Computed values

Crystal	Space group	System	Theory	Remark	Result	measured
BaSr$_{2}$Cu(11$\bar{2}$0) surface	No. 166	d$_{slab}$ = 6.5 Å	HSE06	-	calculated E$_{g}$ 0.00 eV	-
Pt2NiGa	P4/mmm	Cu substituting for Pt, 1 in 16	PBEsol	-	energy of substitution 0.36 eV	-
Au$_{7}$Ag$_{5}$	No. 12	Pt-on-Ag substitution (Pt$_\text{Ag}$) (next to 5 Ag and 7 Au), 1/15 substitution	PBEsol	-	energy of substitution 0.14 eV	-
alpha-K$_{3}$NiO$_{2}$	-	-	r²SCAN+rVV10	-	maximum atom-resolved spin moment 0.841 μ_B	-
ScInAl	No. 187	-	r2SCAN	-	a-axis lattice constant 4.653 angstrom; c-axis length 3.253 angstrom; calculated density 5.085 g cm⁻³; average distance from each atom to its closest neighbor 2.838 angstrom; minimum nearest-neighbour distance 2.686 angstrom	-
cubic antiperovskite Ca$_{3}$SnO	-	Y-on-Ca substitution (Y$_\text{Ca}$), 1/21 substitution	HSE06	-	calculated gap between the highest occupied and lowest unoccupied levels 0.000 eV	-
SrGa$_{6}$(101) surface	No. 125	d$_{slab}$ = 11.9 Å	HSE06	-	calculated E$_{g}$ 0.00 eV	-
Mg$_{2}$Zn$_{5}$Hg$_{3}$S$_{6}$Se$_{4}$	No. 5	-	HSE06	-	calculated density 5.263 g cm⁻³; average distance from each atom to its closest neighbor 2.433 angstrom; a-axis lattice constant 5.722 angstrom; b lattice parameter 28.56 angstrom; c-axis length 5.736 angstrom; conventional unit-cell parameter β 90.02 °	-
ScMo2Al4	I4/mmm	neutral C interstitial, 28-atom cell	AM05	-	electronic DOS in a window of about ±0.4 eV centered on the Fermi energy 0.461 states/eV per atom	-
BaAg$_{3}$In	-	(100)-oriented film, thickness ~8 Å, Au replacing the outermost Ag atoms	PBEsol	-	electronic DOS in a window of about ±0.2 eV centered on the Fermi energy 0.476 states/eV per atom	-
NbSe2	P63/mmc	Sn substituting for Nb (site 2 of 2), 1 in 12	OFR2	doubtful: it includes the strain energy of another functional's geometry	energy of substitution 3.46 eV	-
Ta$_{3}$W$_{4}$	No. 139	-	PET-MAD-S 1.6 (machine-learned potential)	-	mean atomic volume 16.8 A^3/atom	-
MnCo$_{2}$Pd$_{3}$Ni$_{9}$	No. 8	-	PBEsol	-	calculated density 9.815 g cm⁻³; average distance from each atom to its closest neighbor 2.464 angstrom; a-axis lattice constant 4.414 angstrom; b lattice parameter 7.647 angstrom; c-axis length 10.34 angstrom; conventional unit-cell parameter β 98.23 °	-
Th$_{2}$S$_{2}$SeH$_{2}$	No. 166	isolated sheet, N = 3 layers	LDA	-	calculated minimum direct band gap 2.638 eV	-
zinc oxide (ZnO)	No. 62	(001) face, d$_{slab}$ = 7.8 Å	HSEsol	-	electron affinity 3.33 eV	ZnO (P63mc): electron affinity = 4.5 eV
Sn3Ge4Si5	Pm	C substituting for Ge (next to 2 Ge and 2 Si), 1 in 8	PBEsol	-	energy of substitution 2.76 eV	-
Ba$_{2}$AgZn$_{4}$Ge$_{3}$	No. 115	neutral Zn vacancy (V$_\text{Zn}$) (site 2 of 3), relative to the pure elements, supercell of 40 atoms	PBEsol	-	E$_{form}$ 0.96 eV	-
Sr$_{4}$IrO$_{6}$	No. 167	Br-on-O substitution (Br$_\text{O}$), 1/24 substitution	PBE0	doubtful	calculated largest spacing between adjacent energy levels near the Fermi level 2.209 eV	-
RuCuAl$_{3}$	No. 107	-	PBEsol	without LO-TO splitting	highest-frequency Γ mode without LO–TO splitting 428 cm-1	-
Ti$_{4}$AlSiC$_{2}$(11$\bar{2}$0) surface	No. 187	d$_{slab}$ = 7.6 Å	HSE06	-	E$_{vac}$ − E$_{F}$ 3.20 eV	-
Ag2 Be1 Sn1 Te4	I-42m, tetragonal	copper substitutional on silver (Cu_Ag), 1 in every 8 substituted	PBEsol	-	energy of substitution -0.08 eV	-
NiSiSe	-	(100) film, about 8 Å thick	HISS+SOC	-	calculated minimum direct band gap 0.443 eV	-
MgCN2	P63/mmc	(11-20) surface, 4.9 Å film	HSEsol	-	calculated minimum direct band gap 4.026 eV	-
Co$_{4}$NiAl$_{5}$(110) surface	No. 123	d$_{slab}$ = 4.0 Å	LDA	-	E$_{vac}$ − E$_{F}$ 4.89 eV	-